DFT results

Formula & Case & Theory & Remark & Result \\
\hline
a-GaZnO (Ga:Zn = 2:1) & O atom (bonded to 3 Ga; 2.81 Å from the defect) at an O vacancy (charge 0; the missing O was bonded to 2 Ga and 1 Zn; nearest metals Zn at 1.6 Å, Ga at 1.7 Å, Ga at 2.4 Å, Ga at 3.1 Å and Ga at 3.2 Å) & r²SCAN & not checked against measurements; a learned potential made the glass; with the core hole its sign may differ & O 1s binding energy shift in the initial-state approximation, relative to the O mean in the pristine film 0.15 eV; initial-state oxygen 1s core-electron binding energy minus that of the same atom without the defect -0.27 eV \\
an O vacancy with added N near the interface of amorphous Al2O3 on monolayer MoS2 & 1.5 Å into the amorphous Al2O3 from interface 1 & r²SCAN+rVV10 & one site in one model; shallow levels aren't counted; includes a wider rearrangement of the stack; its depth differs with its charge & energetically favored charge state with EF at the top of the valence band of monolayer MoS2 1 e; equilibrium charge state (EF at the 1L-MoS2 CBM) -1 e \\